{"formula": "I-covered Rh(111) at a coverage of 12.1 I atoms/nm², starting from the clean surface", "case": "reaction HI(g) → I(surface) + 1/2 H2(g), 0.75 nm² cell", "xc": "RPBE//r2SCAN+rVV10", "remark": "r2SCAN+rVV10 missed its lab check; a rebuilt layer, which a real surface needn't reach; r2SCAN+rVV10's magnetism here may be an artefact", "mean reaction energy between zero coverage and this coverage [eV]": -0.44}
{"formula": "reaction Ru(cymene)(chd)* + O* → Ru(cyclo[CH2CHCHCHCHCH])(cymene)* + OH* on Ru(0001) precovered with 5.0 O per nm²", "case": "1.59 nm² cell, chd: 1,3-cyclohexadiene, cymene: p-cymene", "xc": "rev-vdW-DF2", "remark": "this method missed its lab check on clean surfaces' barriers; the clean surface's cell may differ in width", "change in transition-state energy from the clean surface, with both energies relative to the gas [eV]": 0.29}
{"formula": "clean (110) facet of RuO2", "case": "ordered monolayer of the thiol C12H26S (R-SH → RS* + H*, R = dodecyl, H* on a surface anion), 5.1 molecules per nm², 2 per cell", "xc": "optB88-vdW on rev-vdW-DF2 geometries", "remark": "this kind of calculation missed its lab check; r2SCAN+rVV10's magnetism here may be an artefact; such changes were mostly too negative; noisy by about 0.05 eV; a packing that reacted further is lower, so the layer may not last; without spin, though the layer may be magnetic", "work function shift ΔΦ on coating [eV]": -2.13}
{"formula": "PtAl2", "sg": "No. 225", "case": "Co-for-Al substitution (Co(Al))", "xc": "r2SCAN", "Co Bader charge [e]": 0.37, "μ(Co) [μB]": 1.99, "defect relaxation volume [Å³]": -2.2, "shortest cobalt-platinum distance [Å]": 2.55, "shortest cobalt-aluminum distance [Å]": 2.91}
{"formula": "substitutional Co on Si sites at the (113) twin boundary of C54-TiSi2", "case": "one solute atom per 0.72 nm², with a the shortest axis and c the longest", "xc": "PBEsol", "remark": "not checked against measurements", "segregation energy at the most stable site, relative to a substitutional site in bulk TiSi2 (negative = favorable segregation) [eV]": -2.61}
{"formula": "one Cs atom on unsupported monolayer 1H-MoS2 with a 21.8° tilt boundary of pentagon-heptagon pairs, S-S bonded", "case": "where it lands", "xc": "r2SCAN+rVV10", "q_Bader(Cs) [e]": 0.91, "distance of closest approach between Cs and S atoms [Å]": 3.41}
{"formula": "4H-SiC", "case": "Mo at an interstitial site (Mo(i)), 4H polytype, charge +1, spin 1/2, about C3v symmetry, nucleus: Si with 4 C at 1.78 to 2.06 Å and 1 Mo at 2.19 Å, 2.19 Å from the atom with the most spin, mean of 3 alike", "xc": "DD-PBE0 on HSE06 geometries", "N↑ − N↓ in the atom's Voronoi cell [electrons]": 0.017}
{"formula": "β-phase Si3N4 (0001) surface with areal densities of 6.0 NH2/nm² and 6.0 NH/nm²", "case": "band of the Si-N stretch of NH2 bonded to Si (mixed with the motion of the slab's own bonds; 6 modes per cell) at the reacting site after the step N-H* + MoF6 → N-MoF5* + HF, 1.5 nm² cell", "xc": "rev-vdW-DF2", "remark": "not checked against measurements; other bonds also changed, which the equation doesn't show; the product may have lower forms", "infrared band strength per cell for out-of-plane polarisation [km/mol]": 69}
{"formula": "amorphous Ga-Zn-O with Ga:Zn = 1:5", "case": "O atom (bonded to 4 Zn; 3.10 Å from the defect) at an O vacancy (charge +2; the missing O was bonded to 4 Zn; nearest metals Zn at 2.3 Å, Zn at 2.4 Å, Zn at 2.6 Å, Zn at 3.3 Å and Zn at 3.4 Å)", "xc": "r2SCAN", "remark": "not checked against measurements; a learned potential made the glass; without the cell's charged background, about 0.2 eV higher per unit of positive charge; with the core hole its sign may differ", "initial-state O 1s core-level shift (CLS) from the mean O binding energy in the defect-free film [eV]": 0.21, "initial-state oxygen 1s core-electron binding energy minus that of the same atom without the defect [eV]": 0.48}
{"formula": "amorphous indium gallium zinc oxide with an atomic ratio of In:Ga:Zn = 1:2:1", "case": "In atom (with a share of the trapped electrons; neighbours O at 2.11, 2.11 and 2.24 Å; nearest metal In at 2.91 Å; 3.6 Å from the defect) at an O vacancy holding one H (charge -1; as H on metal; the missing O was bonded to 1 In and 2 Ga; nearest metals Ga at 1.9 Å, Ga at 1.9 Å, Zn at 3.0 Å, Ga at 3.1 Å and Ga at 3.2 Å)", "xc": "r2SCAN", "remark": "not checked against measurements; a learned potential made the glass; it may ionize in a larger cell; metals trap two of the electrons, and in HSE06 such forms are almost never as stable as charge +1; includes a lasting rearrangement of the glass; without the cell's charged background, about 0.2 eV higher per unit of positive charge; with the core hole its sign may differ", "initial-state In 1s core-level shift (CLS) from the mean In binding energy in the defect-free film [eV]": -0.09, "initial-state indium 1s core-electron binding energy minus that of the same atom without the defect [eV]": 0.23}
{"formula": "reaction Al(Me-amd)Cl2* → AlCl2* + Me-amd* on Al/Cu-terminated θ-CuAl2(101)", "case": "Me-amd: N,N'-dimethylacetamidinate", "xc": "harmonic transition-state theory on rev-vdW-DF2", "remark": "this method missed its lab check on barriers", "log10(kf/s⁻¹) at 200 °C": 8.5, "log10(kf/s⁻¹) at 300 °C": 9.4, "log10(kf/s⁻¹) at 400 °C": 10.1, "log10 of the reaction probability per incident gas molecule at 300 °C": 0.0}
{"formula": "OH-terminated α-cristobalite SiO2(101) bearing 4.9 single Si–OH groups per square nanometer", "case": "C atom (in a molecule with no bond to the surface; bonded to 3 H and O; one of 3 alike) of intact adsorbed SiPh(OMe)3, coverage 0.61 per nm²", "xc": "PBEsol ΔSCF on r2SCAN+rVV10 geometries", "remark": "not checked against measurements", "shift of the C 1s binding energy relative to C bonded to 3 H and O in gaseous SiPh(OMe)3 [eV]": 0.25}
{"formula": "decomposition of surface-bound CNC(CH3)NC to surface-bound CNC(CH2)NC and hydrogen adatom on Ni(111)", "xc": "r2SCAN+rVV10//rev-vdW-DF2", "remark": "not checked against measurements", "reaction energy relative to isolated adsorbed species, without coadsorbate interactions [eV]": 0.63}
{"formula": "gas-phase ligand exchange NbH3Cp2 + SiH2Cl2 → NbH2Cp2Cl + SiH3Cl", "xc": "ωB97M-V//ωB97X-D3(BJ)", "remark": "not checked against measurements; part of the path wasn't followed, so the barrier may be higher", "ΔH‡(298 K) relative to separated reactants on the singlet surface [kJ mol⁻¹]": 92.7}
{"formula": "amorphous In-Zn-O with In:Zn = 1:1", "case": "O atom (bonded to 2 In and 2 Zn; 2.82 Å from the defect) at an O vacancy holding one H (charge -1; as H on metal; the missing O was bonded to 3 In; nearest metals In at 2.1 Å, In at 2.2 Å, In at 2.3 Å, Zn at 3.1 Å and Zn at 3.2 Å)", "xc": "LAK on r2SCAN geometries", "remark": "such values missed their lab check; a learned potential made the glass; it may ionize in a larger cell; metals trap two of the electrons, and in HSE06 such forms are almost never as stable as charge +1", "¹⁷O NMR quadrupolar coupling parameter C_Q [MHz]": 1.87}
{"formula": "amorphous InGaZnO4 bearing 6.9 OH groups per square nanometer", "case": "C atom (bonded to H and 2 C; C-C 1.41 to 1.42 Å) of intact adsorbed Pt(MeCp)Me3, coverage 0.86 per nm²", "xc": "r2SCAN+rVV10", "remark": "one small patch, and a learned potential made the glass; the surface is metastable, as it has a lower form; partly dissociated, with a bond stretched by over 18%; a bond of the surface opens", "d_C-H [Å]": 1.08, "z − z(top heavy atom of the adsorbate-free surface) [Å]": 1.8}
{"formula": "TaC", "sg": "No. 225", "case": "in shear on (001) along [110], other stresses relaxed", "xc": "r2SCAN", "remark": "past the first instability in r2SCAN", "strain energy at 21% shear strain [meV/atom]": 279.9, "strain energy at 24.5% shear strain [meV/atom]": 369.1, "strain energy at 25.7% shear strain [meV/atom]": 400.3, "strain energy at 28% shear strain [meV/atom]": 460.3, "strain energy at 31.5% shear strain [meV/atom]": 546.5}
{"formula": "Al2O3", "sg": "No. 167", "case": "(01-12) cleavage with Sc replacing Al atoms at the fracture plane, corundum-type structure, 2.05 Sc per nm² or 1 per 2 primitive cells of the plane, neutral cell, cut between atomic planes 1.35 Å apart, with O outermost on both sides", "xc": "r2SCAN", "normal traction Tn at rigid opening δ = 2.2 Å [GPa]": 3.84}
{"formula": "Al(CH3CH(CH2)CH3)2(iPr-amd) adsorbed on Al-terminated NiAl(100)", "case": "iPr-amd: N,N'-diisopropylacetamidinate", "xc": "rev-vdW-DF2", "remark": "this method missed its lab check on binding energies", "harmonic free energy of adsorption at 10 Pa and 200 °C [eV]": -0.27, "harmonic free energy of adsorption at 10 Pa and 300 °C [eV]": 0.11, "harmonic free energy of adsorption at 10 Pa and 400 °C [eV]": 0.48}
{"formula": "amorphous phase of As2Se3", "case": "one H2O molecule, at one cell's lowest site, centred 2.77 Å from the nearest atom of the undisturbed glass, closest contact H to Se 2.38 Å", "xc": "PBE0-D3(BJ) on r2SCAN+rVV10 geometries", "remark": "not checked against measurements; a learned potential made the glass", "ΔE_sol (free gas → dissolved state, negative if exothermic) [eV]": -0.56}
{"formula": "Br-terminated Ge(111) (one Br per surface Ge atom)", "case": "etch step (*Ge)2GeBr2 + HBr(g) → (*Ge)GeBr3 + *GeH (HBr breaking the Ge-Ge back bond; once the site has reacted with 1 HBr), 1.25 nm² cell", "xc": "HSE06-D3(BJ)//r2SCAN+rVV10", "remark": "includes the strain of a crowded layer; its k-points omit Γ, so the gap may be too wide", "calculated gap between the highest occupied and lowest unoccupied levels of the thin slab before reaction, including surface states [eV]": 1.69, "HOMO level of the slab before the etch step (E_vac = 0) [eV]": -6.08, "pre-reaction lowest unoccupied energy level of the slab with respect to vacuum [eV]": -4.39}
{"formula": "reaction Ir(CH2CHCHCH2)(Cp)* + O* → Ir(CH2CHCHCH2)* + cyclo[CH(O)CHCHCHCH]* on Ir(100)", "xc": "harmonic transition-state theory on r2SCAN+rVV10//rev-vdW-DF2", "remark": "the same calculation in rev-vdW-DF2 missed its lab check on barriers; the path may rise further; only an estimate, as no saddle converged", "log10 k_fwd (s⁻¹ per site, unit coverages) at 200 °C": 9.1, "log10 k_fwd (s⁻¹ per site, unit coverages) at 300 °C": 9.6, "log10 k_fwd (s⁻¹ per site, unit coverages) at 400 °C": 10.0, "log10 of the reverse rate constant in s⁻¹ at 300 °C, per site at unit coverages": -22.4}
{"formula": "Zr(cyclo[CCHCHCHCH])(CH3)2Cp adsorbed on Al-terminated D023-ZrAl3(110)", "xc": "optB88-vdW//rev-vdW-DF2", "remark": "the same calculation in rev-vdW-DF2 missed its lab check", "formation energy, ΔE_form, using solid Zr, CH4 gas and H2 gas as references [eV]": 9.75}
{"formula": "amorphous In-Zn oxide (In:Zn = 1:5)", "case": "Zn atom (bonded to 4 O; 3.77 Å from the defect) at interstitial H (charge -1; as H on metal; nearest metals Zn at 1.6 Å, Zn at 1.9 Å, Zn at 2.1 Å, Zn at 3.0 Å and Zn at 3.1 Å)", "xc": "r2SCAN", "remark": "not checked against measurements; a learned potential made the glass; usually not the lowest form at this charge; without the cell's charged background, about 0.2 eV higher per unit of positive charge; with the core hole its sign may differ", "initial-state Zn 1s core-level shift (CLS) from the mean Zn binding energy in the defect-free film [eV]": 0.00, "initial-state zinc 1s core-electron binding energy minus that of the same atom without the defect [eV]": 0.10}